First-principles data

DFT (PBEsol) predicts that NbTaMo2 (space group Fm-3m) has a volume per atom of 16.3 Å³/atom.